Computed values

## AlAsSiS [P3m1], ultrathin sheet, 3 layers
r²SCAN+D3(BJ) results
cleaving energy: 0.3 J/m2

## AlAuHf [F-43m], neutral Au vacancy defect, 48-atom cell
HSE results
calculated widest band gap in the vicinity of the Fermi level: 0.445 eV
calculated E_gap (HOMO-LUMO): 0.000 eV

## GaP, Se dopant on a Ga site, 3.7% Se
HSE results
remark: doubtful
net spin magnetisation per cell: 1 μB

## ordered AlP0.4Sb0.6 [I-4m2], (1 0 0) facet, 6.2 Å film
GGA-PBEsol results
workfunction: 5.0 eV

## ZrNbAlC [P-6m2], (11-20) surface, 7.9 Å film
GGA-PBEsol results
calculated E_gap: 0.0 eV

## Y4Au6SiGe [Fmm2]
SOGGA results
remark: doubtful: it includes the strain energy of another functional's geometry
ΔHf: -0.8 eV atom⁻¹

## Zn2Rh5Ti [I4/mmm], (1 0 0) facet, 5.9 Å film
HSE12 results
remark: doubtful: it includes the strain energy of another functional's geometry
surface formation energy: 2.3 J/m2

## InAg3 [P63/mmc], (10-10) facet, 10.2 Å film
r²SCAN results
surface formation energy: 0.7 J/m2

## Cu2SrO3 [Cmmm], Li dopant on a Cu site, 1 in 12
HSE results
ΔE_sub: -2.3 eV

## Al2In3PN3As [Pm]
PET-OMAD-S (machine-learned potential) results
G_Hill: 34.66 GPa
E_VRH: 91.93 GPa
highest zone-center phonon frequency of the computed cell: 754.6 cm⁻¹
VRH Poisson's ratio: 0.326
polycrystalline longitudinal sound velocity: 5.160 km/s
polycrystalline transverse sound velocity: 2.619 km/s

## ordered CuIn0.5Ga0.5SeTe [C2], (1 0 0) facet, 5.9 Å film
HISS+SOC results
EA: 3.6 eV

## full-Heusler AuBa2Sb, (1 1 0) facet, 11.5 Å film
HSE results
calculated E_gap: 0.8 eV

## VGe2 [P6222]
PBEsol+SOC results
DOS within ~0.4 eV of EF: 0.528 states/eV per atom

## CaZn3F8 [Cm], neutral Zn vacancy (site 1 of 3), 36-atom cell
r²SCAN+D3(BJ)-ATM results
remark: doubtful
net spin magnetisation per cell: 2 μB

## CoFe7 [I4/mmm]
HSE results
calculated E_gap: 0.0 eV

## ordered Hf0.5Zr1.5CrMn3 [R3m]
PBEsol+DMFT results
calculated E_gap: 0.0 eV